Simulation summary

| compound | functional | remark | binding energy (at its deepest site, against the free atom, positive if bound) [eV] | energy relative to the free atom (at the transition state for passing through) [eV] | energy relative to bulk Ca (at its deepest site) [eV] | energy relative to bulk Ca (at the transition state for passing through) [eV] | energy relative to an adatom on the pristine sheet (at its deepest site) [eV] | energy relative to an adatom on the pristine sheet (at the transition state for passing through) [eV] |
|---|---|---|---|---|---|---|---|---|
| one Ca atom on free-standing monolayer graphene with a V2 defect singly H-terminated at all 4 rim sites | r2SCAN+rVV10 | this method missed its lab check | 1.66 | 0.57 | 0.58 | 2.80 | -0.46 | 1.76 |